Computed values

When N on O's site with added H near the interface of amorphous SiO2 on amorphous InGaZnO4 (model 2) (1.5 Å into the amorphous InGaZnO4 from interface 1) is calculated with HISS (remark: one site in one model; shallow levels aren't counted; the passivant doesn't stay bonded at the defect; a nearby site is lower; a lower state of another sort isn't counted; includes a wider rearrangement of the stack; a more oxidized form may be more stable; its depth differs with its charge), the lowest-formation-energy charge state with the Fermi level at the valence band edge of amorphous InGaZnO4 is 6 e.
We ran HISS on C on O's site with added F near the interface of amorphous Al2O3 on amorphous InGaZnO4 (6.3 Å into the amorphous InGaZnO4 from interface 2) (remark: one site in one model; shallow levels aren't counted; includes a wider rearrangement of the stack; its depth differs with its charge) and found that its lowest-formation-energy charge state with the Fermi level at the valence band edge of amorphous InGaZnO4 is 5 e.